Calculated properties

compound	method	remark	reaction energy with each species adsorbed separately [eV]
the reaction RuCp2* + H* → Ru(Cp)* + CpH* on Ru(10-15)	rev-vdW-DF2	this method puts whole depositions too far uphill	-1.29
the reaction MoF5* + Si(CH3)3* → MoF4* + SiF(CH3)3* on Mo(110)	rev-vdW-DF2	this method puts whole depositions too far uphill	-0.08